[one-shot HSE06 on r2SCAN+rVV10 orbitals and geometries] substrate-free HfO2 film with a thickness of 4 cation layers, cut parallel to the (001) plane of the polar Pca21 crystal, polar axis c, with 1 × (F⁻ added on the positive face and O replaced by F on the negative face) per 26 Å² cell (remark: not checked against measurements; the k-mesh can miss a band edge): electron affinity of the P+ face measured from the bulk EC = 1.41 eV, electron affinity χ of the negatively poled surface, referenced to the bulk conduction band minimum = 2.50 eV
[one-shot HSE06 on r2SCAN+rVV10 orbitals and geometries] substrate-free Hf0.5Zr0.5O2 film with a thickness of 5 cation layers, cut parallel to the (111) plane of the polar Pca21 crystal, polar axis c, Hf and Zr in alternate planes, with 2 H2O taken up on each face and 1 × (H⁺ taken off on the positive face and H⁺ added on the negative face) per 45 Å² cell (remark: not checked against measurements; sensitive to the arrangement of H; the k-mesh can miss a band edge): electron affinity of the P+ face measured from the bulk EC = 1.17 eV, electron affinity χ of the negatively poled surface, referenced to the bulk conduction band minimum = 1.23 eV
[r2SCAN+rVV10] a free-standing (101) film of 6 cation layers cut from polar orthorhombic (Pca21) ZrO2, polar axis c, bare (remark: not checked against measurements; it may have no barrier to the lower form; only metastable; the k-mesh can miss a band edge): electron affinity of the P+ face measured from the bulk EC = 1.44 eV, electron affinity χ of the negatively poled surface, referenced to the bulk conduction band minimum = 2.93 eV